Simulation summary

Task: estimate the RPA@r²SCAN result for ordered In₀.₅Ga₀.₅Cu (P4/mmm, tetragonal) (remark: doubtful: the cell and its end members may not have kept one structure).
Answer: ΔH_mix relative to In₃Ga (Pm3̄m) and Cu₃Ga (Pm3̄m) 123.1 meV/atom

Q: What does PBEsol give for WRu₅Si₄ (P4/mmm, tetragonal)?
A: The bulk elastic modulus is 290 GPa.